{"compound": "tetragonal IrPdLaGe₂", "space_group": "I4̄m2", "system": "with the lattice vectors of LaCoIrGe₂", "method": "HSE06", "calculated band gap [eV]": 0.0}
{"compound": "cubic YLa₃O", "space_group": "Pm3̄m", "system": "under 1 GPa", "method": "HSE06", "calculated band gap [eV]": 0.0}
{"compound": "tetragonal NiLiBr₄", "space_group": "I4̄", "method": "PBEsol", "a-axis length [angstrom]": 5.785, "lattice parameter c [angstrom]": 10.25, "calculated density [g/cm³]": 3.730, "average nearest-neighbor distance [angstrom]": 2.324}
{"compound": "tetragonal Al₂InBN₄", "space_group": "P4̄2m", "system": "uniaxial [001] strain of +2.4%", "method": "r2SCAN", "V/N [Å^3/atom]": 10}